Simulation summary

* K2 Mo1 O8 P1 Sm1 (space group Ibca): r2SCAN (remark: 4f levels left out) theoretical minimum direct band gap 4.40 eV